Calculated properties

- monoclinic magnesium zirconium titanium oxide (Mg4ZrTiO8) (C2/m), uniaxial [001] strain of +3%: rigid-ion Morse (force field) cell volume per atom 11.7 Å^3/atom
- Sn6S (P-31c): GFN1-xTB (tight binding) lowest zone-center optical phonon frequency (negative if imaginary) 45.86 cm-1